Simulation summary

When C20H14CdN16S2 (P-1) is calculated with HSE, the theoretical least direct gap is 3.71 eV and the theoretical band gap with spin-orbit coupling is 3.67 eV.
When triclinic calcium arsenate fluoride apatite is calculated with r²SCAN, the theoretical least direct gap is 5.08 eV.
We ran HSE on Ac2MgH8 (Imm2) and found that its theoretical least direct gap is 3.46 eV, its theoretical band gap with spin-orbit coupling is 2.89 eV and its theoretical least direct gap with spin-orbit coupling is 3.44 eV.
When RaPb2P2 (R-3m) is calculated with HSE, the theoretical least direct gap is 0.41 eV, the theoretical band gap with spin-orbit coupling is 0.20 eV and the theoretical least direct gap with spin-orbit coupling is 0.20 eV.